First-principles data

Compound & Space group & System & Theory & Average DOS within approximately ±0.4 eV of the Fermi level [states/eV per atom] \\
\hline
Y$_3$Sc$_2$Sb$_3$ & #193 & La substitutional on Y (LaY), 5.56% La doping & r2SCAN+SOC & 0.772 \\
BaNi$_3$Zn$_2$ & #191 & Ga substitutional on Zn (GaZn), 16.7% Ga doping & LDA & 0.490 \\